Relaxed structures from a DFT study of Li at the Σ5 (310)[001] symmetric tilt grain boundary in bcc Mo

They can include metastable forms and reference structures, such as a clean host or a free molecule. Learned potentials proposed many of the starting structures, and made any amorphous part.

A periodic cell (LiMo129), relaxed in r2SCAN with the first 15 atoms held:
130
Lattice="7.8769 4.9818 0 -7.8769 4.9818 0 0 0 26.3914" pbc="T T T"
Mo -4.726 4.444 0
Mo -1.575 4.444 0
Mo 1.575 4.444 0
Mo 4.726 4.444 0
Mo 0 9.426 0
Mo -1.998 1.502 1.194
Mo 1.153 1.502 1.194
Mo -3.573 6.484 1.194
Mo -0.422 6.484 1.194
Mo 2.728 6.484 1.194
Mo -1.153 1.502 25.198
Mo 1.998 1.502 25.198
Mo -2.728 6.484 25.198
Mo 0.422 6.484 25.198
Mo 3.573 6.484 25.198
Mo -3.47 3.498 2.116
Mo -0.319 3.499 2.118
Mo 2.831 3.5 2.119
Mo -1.895 8.481 2.116
Mo 1.256 8.481 2.119
Mo -0.336 0.488 3.116
Mo -5.062 5.47 3.111
Mo -1.912 5.472 3.117
Mo 1.237 5.469 3.11
Mo 4.389 5.47 3.117
Mo -1.904 2.497 4.12
Mo 1.247 2.499 4.123
Mo -3.48 7.477 4.123
Mo -0.328 7.477 4.122
Mo 2.823 7.481 4.124
Mo -6.629 4.485 5.114
Mo -3.479 4.482 5.107
Mo -0.327 4.482 5.107
Mo 2.825 4.483 5.113
Mo 5.976 4.481 5.106
Mo -0.329 1.488 6.104
Mo -5.051 6.47 6.097
Mo -1.902 6.474 6.112
Mo 1.246 6.47 6.093
Mo 4.398 6.471 6.104
Mo -5.056 3.487 7.117
Mo -1.905 3.489 7.107
Mo 1.25 3.486 7.115
Mo 4.4 3.486 7.105
Mo -0.333 8.466 7.102
Mo -6.628 5.477 8.114
Mo -3.477 5.485 8.101
Mo -0.323 5.483 8.099
Mo 2.83 5.479 8.109
Mo 5.976 5.478 8.105
Mo -3.475 2.491 9.087
Mo -0.329 2.491 9.089
Mo 2.824 2.479 9.086
Mo -1.907 7.482 9.135
Mo 1.247 7.455 9.081
Mo -5.042 4.503 10.1
Mo -1.909 4.487 10.096
Mo 1.245 4.491 10.095
Mo 4.39 4.499 10.084
Mo -0.315 9.482 10.066
Mo -1.885 1.447 11.104
Mo 1.259 1.488 11.098
Mo -3.451 6.459 11.101
Mo -0.303 6.459 11.083
Mo 2.843 6.465 11.09
Mo -3.564 3.453 12.004
Mo -0.414 3.475 11.997
Mo 2.76 3.476 11.987
Li -1.944 8.464 11.953
Mo 1.145 8.466 11.989
Mo -0.005 0.525 13.203
Mo -4.712 5.513 13.194
Mo -1.577 5.505 13.174
Mo 1.574 5.508 13.196
Mo 4.738 5.515 13.241
Mo -2.731 3.472 14.388
Mo 0.416 3.469 14.383
Mo 3.571 3.474 14.377
Mo -1.172 8.438 14.367
Mo 2.015 8.443 14.37
Mo -1.27 1.479 15.3
Mo 1.885 1.472 15.302
Mo -2.84 6.456 15.295
Mo 0.307 6.468 15.277
Mo 3.471 6.454 15.286
Mo -4.402 4.488 16.296
Mo -1.243 4.49 16.3
Mo 1.903 4.491 16.296
Mo 5.063 4.475 16.292
Mo 0.309 9.456 16.264
Mo -2.828 2.475 17.304
Mo 0.324 2.47 17.302
Mo 3.475 2.477 17.304
Mo -1.253 7.461 17.301
Mo 1.894 7.464 17.303
Mo -5.973 5.479 18.291
Mo -2.821 5.476 18.29
Mo 0.326 5.476 18.287
Mo 3.477 5.475 18.283
Mo 6.627 5.475 18.286
Mo -4.4 3.485 19.282
Mo -1.25 3.485 19.282
Mo 1.901 3.488 19.283
Mo 5.053 3.483 19.282
Mo 0.327 8.469 19.271
Mo 0.325 1.486 20.292
Mo -4.403 6.467 20.289
Mo -1.251 6.469 20.29
Mo 1.9 6.469 20.291
Mo 5.05 6.468 20.293
Mo -5.974 4.478 21.286
Mo -2.823 4.479 21.285
Mo 0.328 4.479 21.285
Mo 3.477 4.479 21.284
Mo 6.629 4.479 21.284
Mo -1.247 2.495 22.27
Mo 1.904 2.494 22.269
Mo -2.821 7.476 22.27
Mo 0.329 7.477 22.268
Mo 3.479 7.476 22.27
Mo 0.336 0.487 23.277
Mo -4.39 5.468 23.277
Mo -1.239 5.469 23.277
Mo 1.911 5.469 23.277
Mo 5.062 5.469 23.278
Mo -2.832 3.498 24.277
Mo 0.319 3.498 24.277
Mo 3.47 3.498 24.276
Mo -1.257 8.48 24.277
Mo 1.893 8.48 24.277

A periodic cell (LiMo129), relaxed in r2SCAN with the first 15 atoms held:
130
Lattice="7.8769 4.9818 0 -7.8769 4.9818 0 0 0 26.3914" pbc="T T T"
Mo -4.726 4.444 0
Mo -1.575 4.444 0
Mo 1.575 4.444 0
Mo 4.726 4.444 0
Mo 0 9.426 0
Mo -1.998 1.502 1.194
Mo 1.153 1.502 1.194
Mo -3.573 6.484 1.194
Mo -0.422 6.484 1.194
Mo 2.728 6.484 1.194
Mo -1.153 1.502 25.198
Mo 1.998 1.502 25.198
Mo -2.728 6.484 25.198
Mo 0.422 6.484 25.198
Mo 3.573 6.484 25.198
Mo -3.474 3.496 2.116
Mo -0.324 3.495 2.112
Mo 2.828 3.496 2.117
Mo -1.898 8.479 2.116
Mo 1.252 8.478 2.11
Mo -0.342 0.486 3.115
Mo -5.069 5.465 3.113
Mo -1.917 5.466 3.114
Mo 1.235 5.467 3.114
Mo 4.385 5.465 3.113
Mo -1.908 2.493 4.119
Mo 1.244 2.495 4.124
Mo -3.486 7.474 4.119
Mo -0.335 7.475 4.125
Mo 2.816 7.475 4.119
Mo -6.635 4.476 5.099
Mo -3.485 4.48 5.109
Mo -0.336 4.476 5.101
Mo 2.816 4.476 5.11
Mo 5.966 4.477 5.109
Mo -0.336 1.482 6.106
Mo -5.062 6.465 6.089
Mo -1.914 6.467 6.092
Mo 1.235 6.465 6.102
Mo 4.388 6.467 6.095
Mo -5.068 3.486 7.1
Mo -1.913 3.487 7.097
Mo 1.238 3.483 7.112
Mo 4.387 3.484 7.104
Mo -0.34 8.464 7.111
Mo -6.638 5.469 8.094
Mo -3.486 5.488 8.128
Mo -0.333 5.469 8.099
Mo 2.818 5.483 8.105
Mo 5.961 5.484 8.101
Mo -3.49 2.469 9.081
Mo -0.353 2.484 9.085
Mo 2.796 2.485 9.069
Mo -1.892 7.473 9.064
Mo 1.244 7.461 9.084
Mo -5.083 4.468 10.075
Mo -1.917 4.47 10.069
Mo 1.238 4.494 10.094
Mo 4.373 4.454 10.098
Mo -0.349 9.473 10.095
Li -3.475 6.426 11.031
Mo -1.894 1.468 11.087
Mo 1.291 1.476 11.073
Mo -0.371 6.461 11.091
Mo 2.825 6.466 11.099
Mo -3.566 3.511 11.979
Mo -0.429 3.472 11.993
Mo 2.692 3.48 12.017
Mo -2.02 8.445 12.027
Mo 1.147 8.458 11.999
Mo -0.027 0.539 13.167
Mo -4.737 5.544 13.219
Mo -1.52 5.471 13.242
Mo 1.591 5.517 13.211
Mo 4.733 5.51 13.183
Mo -2.724 3.458 14.386
Mo 0.429 3.468 14.385
Mo 3.583 3.488 14.379
Mo -1.133 8.456 14.369
Mo 2.024 8.492 14.365
Mo -1.248 1.474 15.313
Mo 1.908 1.476 15.291
Mo -2.823 6.464 15.278
Mo 0.329 6.46 15.31
Mo 3.475 6.465 15.3
Mo -4.375 4.494 16.301
Mo -1.233 4.487 16.304
Mo 1.918 4.492 16.304
Mo 5.074 4.489 16.301
Mo 0.349 9.474 16.298
Mo -2.814 2.48 17.311
Mo 0.337 2.483 17.309
Mo 3.489 2.484 17.298
Mo -1.239 7.462 17.303
Mo 1.911 7.467 17.303
Mo -5.964 5.481 18.289
Mo -2.812 5.48 18.289
Mo 0.338 5.479 18.295
Mo 3.489 5.479 18.292
Mo 6.639 5.477 18.296
Mo -4.391 3.49 19.284
Mo -1.24 3.488 19.286
Mo 1.912 3.489 19.285
Mo 5.063 3.489 19.284
Mo 0.336 8.47 19.283
Mo 0.335 1.489 20.294
Mo -4.391 6.472 20.293
Mo -1.24 6.471 20.294
Mo 1.911 6.472 20.293
Mo 5.061 6.471 20.295
Mo -5.966 4.481 21.287
Mo -2.815 4.482 21.288
Mo 0.336 4.48 21.289
Mo 3.487 4.482 21.288
Mo 6.638 4.48 21.288
Mo -1.24 2.497 22.272
Mo 1.91 2.496 22.272
Mo -2.817 7.478 22.272
Mo 0.334 7.478 22.271
Mo 3.485 7.479 22.272
Mo 0.339 0.487 23.279
Mo -4.387 5.469 23.279
Mo -1.237 5.47 23.279
Mo 1.914 5.47 23.279
Mo 5.065 5.469 23.279
Mo -2.83 3.498 24.279
Mo 0.32 3.498 24.279
Mo 3.47 3.498 24.278
Mo -1.256 8.48 24.278
Mo 1.896 8.48 24.279

A periodic cell (LiMo129), relaxed in r2SCAN with the first 15 atoms held:
130
Lattice="7.8769 4.9818 0 -7.8769 4.9818 0 0 0 26.3914" pbc="T T T"
Mo -4.726 4.444 0
Mo -1.575 4.444 0
Mo 1.575 4.444 0
Mo 4.726 4.444 0
Mo 0 9.426 0
Mo -1.998 1.502 1.194
Mo 1.153 1.502 1.194
Mo -3.573 6.484 1.194
Mo -0.422 6.484 1.194
Mo 2.728 6.484 1.194
Mo -1.153 1.502 25.198
Mo 1.998 1.502 25.198
Mo -2.728 6.484 25.198
Mo 0.422 6.484 25.198
Mo 3.573 6.484 25.198
Mo -3.471 3.498 2.115
Mo -0.321 3.497 2.116
Mo 2.829 3.498 2.116
Mo -1.897 8.479 2.113
Mo 1.254 8.48 2.116
Mo -0.34 0.486 3.113
Mo -5.066 5.468 3.114
Mo -1.916 5.469 3.112
Mo 1.236 5.468 3.114
Mo 4.386 5.468 3.114
Mo -1.909 2.496 4.12
Mo 1.242 2.495 4.119
Mo -3.485 7.477 4.121
Mo -0.333 7.477 4.121
Mo 2.818 7.477 4.118
Mo -6.635 4.482 5.105
Mo -3.484 4.479 5.105
Mo -0.332 4.478 5.104
Mo 2.818 4.481 5.105
Mo 5.968 4.48 5.103
Mo -0.336 1.487 6.099
Mo -5.062 6.473 6.1
Mo -1.911 6.469 6.094
Mo 1.24 6.471 6.1
Mo 4.389 6.468 6.099
Mo -5.063 3.487 7.102
Mo -1.912 3.488 7.11
Mo 1.237 3.487 7.106
Mo 4.39 3.486 7.111
Mo -0.337 8.467 7.108
Mo -6.636 5.475 8.106
Mo -3.483 5.473 8.096
Mo -0.337 5.474 8.095
Mo 2.814 5.477 8.107
Mo 5.968 5.478 8.1
Mo -3.489 2.482 9.082
Mo -0.332 2.483 9.084
Mo 2.816 2.482 9.091
Mo -1.908 7.46 9.08
Mo 1.237 7.458 9.091
Mo -5.075 4.484 10.09
Mo -1.918 4.492 10.109
Mo 1.229 4.492 10.097
Mo 4.388 4.497 10.09
Mo -0.346 9.476 10.09
Mo -1.898 1.479 11.097
Mo 1.24 1.477 11.095
Mo -3.489 6.453 11.069
Mo -0.325 6.465 11.06
Mo 2.837 6.46 11.099
Mo -3.577 3.469 12.021
Mo -0.422 3.46 12.002
Mo 2.733 3.478 12.001
Mo -2.006 8.441 11.999
Mo 1.127 8.427 12.012
Mo 0.004 0.518 13.195
Mo -4.725 5.481 13.201
Mo 1.578 5.481 13.191
Mo 4.727 5.498 13.194
Li -1.574 5.599 13.196
Mo 3.601 3.443 14.38
Mo -2.728 3.462 14.392
Mo 0.426 3.468 14.373
Mo -1.143 8.44 14.394
Mo 1.995 8.459 14.391
Mo -1.252 1.481 15.293
Mo 1.891 1.48 15.293
Mo -2.822 6.466 15.333
Mo 0.34 6.454 15.322
Mo 3.488 6.46 15.296
Mo -4.381 4.495 16.296
Mo -1.233 4.495 16.285
Mo 1.923 4.486 16.302
Mo 5.07 4.497 16.301
Mo 0.336 9.482 16.301
Mo -2.819 2.485 17.307
Mo 0.338 2.484 17.31
Mo 3.489 2.478 17.301
Mo -1.243 7.463 17.312
Mo 1.91 7.466 17.3
Mo -5.963 5.479 18.286
Mo -2.812 5.476 18.299
Mo 0.333 5.476 18.297
Mo 3.486 5.477 18.288
Mo 6.636 5.481 18.294
Mo -4.389 3.488 19.287
Mo -1.241 3.489 19.282
Mo 1.911 3.488 19.29
Mo 5.062 3.487 19.284
Mo 0.334 8.469 19.281
Mo 0.335 1.487 20.293
Mo -4.392 6.473 20.291
Mo -1.241 6.47 20.298
Mo 1.909 6.474 20.292
Mo 5.059 6.469 20.294
Mo -5.967 4.482 21.287
Mo -2.816 4.478 21.288
Mo 0.335 4.479 21.287
Mo 3.486 4.482 21.287
Mo 6.636 4.481 21.289
Mo -1.242 2.496 22.272
Mo 1.909 2.495 22.274
Mo -2.817 7.477 22.271
Mo 0.334 7.478 22.271
Mo 3.486 7.478 22.273
Mo 0.339 0.487 23.278
Mo -4.388 5.469 23.278
Mo -1.237 5.468 23.28
Mo 1.914 5.469 23.278
Mo 5.064 5.468 23.279
Mo -2.83 3.498 24.278
Mo 0.32 3.498 24.278
Mo 3.471 3.497 24.277
Mo -1.254 8.479 24.279
Mo 1.897 8.479 24.277

A periodic cell (LiMo130), relaxed in r2SCAN with the first 15 atoms held:
131
Lattice="7.8769 4.9818 0 -7.8769 4.9818 0 0 0 26.3914" pbc="T T T"
Mo -4.726 4.444 0
Mo -1.575 4.444 0
Mo 1.575 4.444 0
Mo 4.726 4.444 0
Mo 0 9.426 0
Mo -1.998 1.502 1.194
Mo 1.153 1.502 1.194
Mo -3.573 6.484 1.194
Mo -0.422 6.484 1.194
Mo 2.728 6.484 1.194
Mo -1.153 1.502 25.198
Mo 1.998 1.502 25.198
Mo -2.728 6.484 25.198
Mo 0.422 6.484 25.198
Mo 3.573 6.484 25.198
Mo -3.461 3.497 2.107
Mo -0.31 3.497 2.104
Mo 2.84 3.497 2.106
Mo -1.886 8.479 2.104
Mo 1.265 8.479 2.104
Mo -0.327 0.487 3.103
Mo -5.052 5.468 3.099
Mo -1.9 5.467 3.103
Mo 1.25 5.468 3.102
Mo 4.4 5.468 3.101
Mo -1.887 2.496 4.106
Mo 1.264 2.497 4.104
Mo -3.461 7.478 4.104
Mo -0.311 7.477 4.105
Mo 2.839 7.479 4.106
Mo -6.609 4.479 5.082
Mo -3.456 4.482 5.089
Mo -0.308 4.482 5.088
Mo 2.844 4.483 5.087
Mo 5.995 4.481 5.086
Mo -0.306 1.49 6.077
Mo -5.03 6.468 6.068
Mo -1.878 6.472 6.077
Mo 1.27 6.472 6.079
Mo 4.42 6.474 6.074
Mo -5.028 3.489 7.085
Mo -1.875 3.493 7.085
Mo 1.273 3.489 7.079
Mo 4.428 3.491 7.077
Mo -0.299 8.467 7.083
Mo -6.593 5.472 8.056
Mo -3.441 5.479 8.078
Mo -0.294 5.479 8.083
Mo 2.855 5.487 8.078
Mo 6.014 5.487 8.072
Mo 2.866 2.477 9.017
Mo -3.44 2.486 9.057
Mo -0.291 2.486 9.055
Mo -1.859 7.461 9.057
Mo 1.285 7.464 9.063
Mo 4.457 4.514 10.029
Mo -5.017 4.485 10.062
Mo -1.866 4.486 10.077
Mo 1.278 4.492 10.051
Mo -0.294 9.464 10.058
Mo 1.301 1.457 10.966
Mo -1.847 1.488 11.081
Mo -3.419 6.451 11.068
Mo -0.277 6.453 11.084
Mo 2.854 6.484 11.079
Mo 2.954 3.557 11.821
Mo -3.522 3.465 11.988
Mo -0.364 3.475 12.005
Mo -1.926 8.455 11.979
Mo 1.192 8.459 11.991
Mo -0.025 0.489 13.213
Li 1.577 2.377 13.196
Mo 1.579 5.401 13.194
Mo -4.696 5.471 13.177
Mo -1.585 5.525 13.2
Mo 4.742 5.524 13.19
Mo -2.796 3.471 14.414
Mo 3.52 3.473 14.389
Mo -1.2 8.445 14.405
Mo 1.963 8.456 14.402
Mo 0.201 3.557 14.573
Mo -1.304 1.469 15.324
Mo -2.875 6.47 15.312
Mo 0.301 6.485 15.314
Mo 3.432 6.453 15.309
Mo 1.853 1.457 15.426
Mo -4.431 4.484 16.334
Mo 1.873 4.494 16.341
Mo 5.017 4.488 16.314
Mo 0.291 9.47 16.329
Mo -1.306 4.517 16.363
Mo -2.864 2.48 17.334
Mo 3.445 2.487 17.337
Mo -1.283 7.47 17.334
Mo 1.869 7.466 17.329
Mo 0.288 2.478 17.374
Mo -6.008 5.473 18.337
Mo -2.862 5.487 18.322
Mo 0.298 5.489 18.316
Mo 3.447 5.48 18.31
Mo 6.594 5.481 18.316
Mo -4.427 3.486 19.309
Mo -1.278 3.492 19.315
Mo 1.877 3.49 19.314
Mo 5.026 3.495 19.307
Mo 0.301 8.472 19.307
Mo 0.303 1.487 20.325
Mo -4.421 6.473 20.315
Mo -1.271 6.475 20.318
Mo 1.88 6.473 20.313
Mo 5.028 6.474 20.315
Mo -5.991 4.479 21.311
Mo -2.841 4.482 21.308
Mo 0.31 4.483 21.305
Mo 3.462 4.481 21.304
Mo 6.611 4.482 21.304
Mo -1.263 2.497 22.289
Mo 1.888 2.498 22.29
Mo -2.837 7.479 22.286
Mo 0.313 7.479 22.287
Mo 3.463 7.478 22.287
Mo 0.326 0.486 23.292
Mo -4.399 5.469 23.289
Mo -1.25 5.469 23.29
Mo 1.901 5.47 23.29
Mo 5.051 5.468 23.288
Mo -2.841 3.497 24.29
Mo 0.31 3.498 24.289
Mo 3.46 3.497 24.29
Mo -1.266 8.479 24.288
Mo 1.885 8.48 24.291

A periodic cell (LiMo129), relaxed in r2SCAN with the first 15 atoms held:
130
Lattice="7.8769 4.9818 0 -7.8769 4.9818 0 0 0 26.3914" pbc="T T T"
Mo -4.726 4.444 0
Mo -1.575 4.444 0
Mo 1.575 4.444 0
Mo 4.726 4.444 0
Mo 0 9.426 0
Mo -1.998 1.502 1.194
Mo 1.153 1.502 1.194
Mo -3.573 6.484 1.194
Mo -0.422 6.484 1.194
Mo 2.728 6.484 1.194
Mo -1.153 1.502 25.198
Mo 1.998 1.502 25.198
Mo -2.728 6.484 25.198
Mo 0.422 6.484 25.198
Mo 3.573 6.484 25.198
Mo -3.47 3.502 2.117
Mo -0.32 3.497 2.114
Mo 2.83 3.5 2.118
Mo -1.896 8.479 2.118
Mo 1.257 8.479 2.118
Mo -0.337 0.488 3.113
Mo -5.065 5.472 3.12
Mo -1.914 5.469 3.114
Mo 1.237 5.468 3.114
Mo 4.39 5.472 3.117
Mo -1.904 2.497 4.125
Mo 1.244 2.495 4.125
Mo -3.48 7.478 4.118
Mo -0.332 7.481 4.126
Mo 2.818 7.478 4.117
Mo -6.634 4.479 5.101
Mo -3.483 4.478 5.113
Mo -0.329 4.481 5.105
Mo 2.824 4.481 5.114
Mo 5.975 4.479 5.1
Mo -0.331 1.489 6.097
Mo -5.059 6.471 6.106
Mo -1.908 6.473 6.092
Mo 1.247 6.474 6.095
Mo 4.397 6.469 6.105
Mo -5.057 3.484 7.105
Mo -1.904 3.5 7.108
Mo 1.242 3.499 7.106
Mo 4.393 3.487 7.104
Mo -0.332 8.478 7.135
Mo -6.62 5.491 8.086
Mo -3.471 5.488 8.102
Mo -0.329 5.472 8.099
Mo 2.814 5.485 8.103
Mo 5.953 5.494 8.072
Mo -0.329 2.443 9.1
Mo -3.475 2.49 9.082
Mo 2.813 2.488 9.086
Mo -1.923 7.449 9.067
Mo 1.256 7.458 9.076
Li -0.351 9.486 10.038
Mo -5.095 4.497 10.077
Mo -1.914 4.496 10.09
Mo 1.245 4.494 10.089
Mo 4.435 4.499 10.085
Mo -1.894 1.501 11.103
Mo 1.272 1.488 11.109
Mo -3.466 6.462 11.087
Mo -0.327 6.493 11.057
Mo 2.827 6.471 11.086
Mo -3.569 3.473 11.988
Mo -0.409 3.487 11.997
Mo 2.738 3.481 11.993
Mo 1.156 8.444 11.986
Mo -2.007 8.451 12.015
Mo 0.003 0.512 13.171
Mo -4.726 5.523 13.192
Mo -1.576 5.523 13.192
Mo 1.574 5.513 13.183
Mo 4.731 5.502 13.186
Mo 1.986 8.445 14.349
Mo -2.733 3.474 14.377
Mo 0.424 3.469 14.385
Mo 3.572 3.462 14.385
Mo -1.164 8.44 14.381
Mo -1.261 1.471 15.286
Mo 1.89 1.466 15.3
Mo -2.834 6.454 15.307
Mo 0.317 6.454 15.304
Mo 3.467 6.454 15.298
Mo -4.395 4.483 16.297
Mo -1.242 4.482 16.296
Mo 1.91 4.485 16.299
Mo 5.06 4.489 16.3
Mo 0.334 9.467 16.297
Mo -2.823 2.477 17.302
Mo 0.326 2.475 17.305
Mo 3.477 2.477 17.308
Mo -1.248 7.458 17.305
Mo 1.903 7.46 17.299
Mo -5.974 5.474 18.29
Mo -2.824 5.473 18.29
Mo 0.328 5.472 18.292
Mo 3.479 5.474 18.291
Mo 6.629 5.475 18.288
Mo -4.398 3.484 19.283
Mo -1.247 3.485 19.282
Mo 1.903 3.484 19.284
Mo 5.053 3.484 19.284
Mo 0.328 8.466 19.282
Mo 0.329 1.485 20.294
Mo -4.397 6.467 20.293
Mo -1.246 6.467 20.293
Mo 1.904 6.468 20.292
Mo 5.054 6.468 20.292
Mo -5.971 4.478 21.286
Mo -2.82 4.478 21.286
Mo 0.331 4.478 21.287
Mo 3.482 4.478 21.287
Mo 6.632 4.479 21.286
Mo -1.246 2.494 22.271
Mo 1.905 2.494 22.272
Mo -2.821 7.476 22.272
Mo 0.33 7.476 22.271
Mo 3.481 7.476 22.271
Mo 0.336 0.486 23.279
Mo -4.39 5.468 23.278
Mo -1.239 5.468 23.278
Mo 1.912 5.468 23.279
Mo 5.063 5.468 23.278
Mo -2.832 3.498 24.277
Mo 0.319 3.497 24.277
Mo 3.47 3.498 24.279
Mo -1.257 8.48 24.279
Mo 1.894 8.479 24.278

A periodic cell (LiMo130), relaxed in r2SCAN with the first 15 atoms held:
131
Lattice="7.8769 4.9818 0 -7.8769 4.9818 0 0 0 26.3914" pbc="T T T"
Mo -4.726 4.444 0
Mo -1.575 4.444 0
Mo 1.575 4.444 0
Mo 4.726 4.444 0
Mo 0 9.426 0
Mo -1.998 1.502 1.194
Mo 1.153 1.502 1.194
Mo -3.573 6.484 1.194
Mo -0.422 6.484 1.194
Mo 2.728 6.484 1.194
Mo -1.153 1.502 25.198
Mo 1.998 1.502 25.198
Mo -2.728 6.484 25.198
Mo 0.422 6.484 25.198
Mo 3.573 6.484 25.198
Mo -3.488 3.488 2.107
Mo -0.338 3.488 2.104
Mo 2.813 3.488 2.103
Mo -1.913 8.47 2.105
Mo 1.238 8.47 2.102
Mo -0.368 0.473 3.1
Mo -5.094 5.454 3.096
Mo -1.942 5.454 3.099
Mo 1.208 5.454 3.1
Mo 4.359 5.452 3.099
Mo -1.949 2.476 4.102
Mo 1.202 2.476 4.106
Mo -3.523 7.457 4.106
Mo -0.373 7.458 4.105
Mo 2.778 7.457 4.105
Mo -6.685 4.453 5.077
Mo -3.533 4.454 5.084
Mo -0.383 4.456 5.081
Mo 2.769 4.457 5.083
Mo 5.917 4.459 5.086
Mo -0.398 1.461 6.079
Mo -5.12 6.44 6.069
Mo -1.972 6.443 6.071
Mo 1.18 6.441 6.076
Mo 4.33 6.439 6.079
Mo -5.137 3.452 7.082
Mo -1.993 3.456 7.077
Mo 1.166 3.457 7.08
Mo 4.316 3.452 7.088
Mo -0.412 8.431 7.082
Mo -6.725 5.429 8.038
Mo -3.569 5.433 8.059
Mo -0.414 5.428 8.063
Mo 2.74 5.44 8.075
Mo 5.879 5.441 8.078
Mo 2.721 2.444 9.035
Mo -2.001 7.43 9.043
Mo 1.149 7.424 9.046
Mo -3.577 2.441 9.066
Mo -0.437 2.446 9.053
Mo -5.207 4.421 10.055
Mo -2.023 4.436 10.07
Mo 4.293 4.431 10.091
Mo 1.166 4.457 10.059
Mo -0.465 9.41 10.067
Mo 1.052 1.475 10.908
Mo -3.603 6.364 11.004
Mo -0.4 6.389 10.993
Mo -2.024 1.456 11.051
Mo 2.745 6.419 11.06
Mo 2.655 3.365 12.035
Mo -3.77 3.494 12.048
Mo -0.477 3.486 11.994
Mo -2.153 8.335 12.053
Mo 0.942 8.301 12.054
Li -5.693 5.401 12.602
Mo -0.269 0.568 13.09
Mo 1.647 5.501 13.224
Mo 4.686 5.517 13.171
Mo -1.259 5.606 13.295
Mo -3.776 5.911 13.571
Mo 0.521 3.442 14.378
Mo -2.595 3.492 14.377
Mo 3.604 3.555 14.449
Mo -1.111 8.517 14.414
Mo 2.145 8.555 14.364
Mo -1.175 1.504 15.341
Mo 2.046 1.514 15.302
Mo 0.451 6.532 15.34
Mo 3.557 6.539 15.316
Mo -2.611 6.562 15.552
Mo -4.265 4.531 16.335
Mo -1.109 4.5 16.348
Mo 1.99 4.543 16.337
Mo 0.456 9.528 16.287
Mo 5.148 4.551 16.362
Mo -2.727 2.527 17.336
Mo 0.427 2.513 17.332
Mo 2.007 7.517 17.325
Mo 3.556 2.535 17.369
Mo -1.119 7.527 17.381
Mo -5.885 5.518 18.315
Mo 0.427 5.515 18.327
Mo 3.564 5.524 18.318
Mo 6.721 5.516 18.321
Mo -2.729 5.503 18.363
Mo -4.316 3.522 19.312
Mo -1.165 3.515 19.317
Mo 1.976 3.52 19.317
Mo 5.132 3.526 19.329
Mo 0.417 8.51 19.309
Mo 0.394 1.516 20.318
Mo -4.336 6.499 20.323
Mo -1.18 6.498 20.329
Mo 1.968 6.499 20.316
Mo 5.12 6.501 20.317
Mo -5.916 4.504 21.307
Mo -2.766 4.499 21.319
Mo 0.386 4.503 21.309
Mo 3.533 4.506 21.308
Mo 6.685 4.504 21.31
Mo -1.202 2.513 22.289
Mo 1.948 2.514 22.29
Mo -2.778 7.495 22.293
Mo 0.375 7.498 22.287
Mo 3.524 7.497 22.289
Mo 0.365 0.499 23.291
Mo -4.361 5.481 23.293
Mo -1.21 5.48 23.296
Mo 1.941 5.481 23.29
Mo 5.092 5.481 23.29
Mo -2.817 3.501 24.293
Mo 0.335 3.502 24.289
Mo 3.487 3.504 24.287
Mo -1.239 8.485 24.289
Mo 1.911 8.486 24.288
